Si(111), with one H on each top Si atom, after 7.8 exchanges per nm² of H for Br, one impact of a neutral 25 eV Ar atom, incident along the normal, aimed at a point 0.1 Å from the highest Si atom, on a line that passes 0.10 Å from Br 2.2 Å above the top and 0.10 Å from Si at the top, slab at 0 K, at the moment of the greatest force on the projectile / r2SCAN+rVV10 on r2SCAN geometries (remark: not checked against measurements; one trajectory, not a mean) / potential energy (relative to the slab at rest and the projectile far away): 17.68 eV
low-cristobalite SiO2(101) carrying 4.9 non-geminal silanols per nm², with 2.5 HF per nm² added, one impact of a neutral 50 eV Ar atom, perpendicular impact, aimed 1.30 Å laterally from an O atom 1.1 Å beneath the top and 0.26 Å from a Si atom 2.1 Å beneath the top, 0 K slab, at the instant of greatest force on the projectile / PBEsol on r2SCAN geometries (remark: not checked against measurements; one trajectory, not a mean) / potential energy (relative to the slab at rest and the projectile far away): 25.10 eV
fluorinated (-111)-oriented surface of monoclinic-phase HfO2 with fluorine at 18.3 atoms per square nanometre, one impact of a neutral 25 eV Cl atom, incident along the surface normal, aim point 0.1 Å from the topmost Hf, trajectory 0.54 Å from F (1.8 Å above the top) and 0.10 Å from a top Hf, T = 0 K, at peak force on the projectile / r2SCAN+rVV10 on r2SCAN geometries (remark: not checked against measurements; one trajectory, not a mean) / potential energy (relative to the slab at rest and the projectile far away): 9.24 eV
restructured amorphous Si3N4 with fluorine and NH, one impact of a neutral 50 eV Ar atom, incident at 75° from the normal, on a line that passes 0.80 Å from H 0.7 Å above the top and 1.53 Å from N at the top, slab at 0 K, at the moment of the greatest force on the projectile / r2SCAN+rVV10 on r2SCAN geometries (remark: not checked against measurements; one trajectory, not a mean; a learned potential made the glass) / potential energy (relative to the slab at rest and the projectile far away): 12.88 eV